First-principles data

Crystal  System  Method  Remark  Mean ICOHP per F–Zr bond, added F with 1 Zr neighbours [eV]  Average F–Zr ICOBI of added F atoms coordinated to 1 Zr
rearranged fluorinated m-ZrO2(-111) with surface F, after HF adsorption to a coverage of 4.5 nm⁻²  1.33 nm² cell  r2SCAN+rVV10  a rebuilt layer, which a real surface needn't reach; from a provisional projection  -7.00  0.91